DFT results

Calculations on Pt₂Ga₂O₇ in C2/m (species: O2, start: crystal) with DFT-r2SCAN yield a mass of O₂ liberated in step 1 per unit mass of starting material of 3.3 %.